DFT results

Crystal  Symmetry  System  Theory  Result
rock-salt zinc sulphide  Fm-3m  -  PBEsol+D3(BJ)  density of states within about 0.2 eV of the Fermi level 0.237 states/eV per atom; mean Fermi velocity 3.677 10⁵ m/s; energy relative to the P63mc structure 208.2 meV/atom
Co2Pd2Ni3  Imm2  -  EAM (force field)  shear modulus (Hill average) 53.63 GPa; Young's modulus (Hill average) 144.7 GPa; Poisson's ratio (Hill average) 0.349; longitudinal speed of sound in a polycrystal 4.857 km/s; transverse speed of sound in a polycrystal 2.341 km/s; elastic Debye temperature 339.5 K
Ti2MnCdC  P4/mmm  -  SevenNet-l3i5 (machine-learned potential)  bulk modulus 144 GPa
C18H16Cl2N4Pd  P-1  at 2 GPa  HSE06+D3  longest distance from Cl to its first shell of neighbours 2.286 Å; change in volume -10.97 %